With r2SCAN+rVV10 shifted to the HSE06 gap, we obtain for NbO(N2H6)F5·H2O in No. 62 a threshold energy for direct absorption of 1 per micrometer of 6.77 eV, a calculated absorption onset relative to the band gap of 0.10 eV, a threshold energy for direct absorption of 10 per micrometer of 7.11 eV, a direct optical absorption coefficient α at λ = 589 nm of 0.00 per μm and a η_max of an ideal 0.5 μm thick solar cell (direct transitions only) of 0.0 %.